According to r2SCAN+rVV10//rev-vdW-DF2, cleavage of H from the cyclic adsorbate cyclo[C(CH(CH₃)₂)CH₂CH₂CH(CH₃)CH₂CH₂]*, leaving cyclo[C(CH(CH₃)₂)CH₂CH₂CH(CH₃)CH₂CH]* and H*, on Ru(0001) (remark: the same calculation in rev-vdW-DF2 missed its lab check) has a barrier height from the adsorbed reactant to the transition state of 0.57 eV.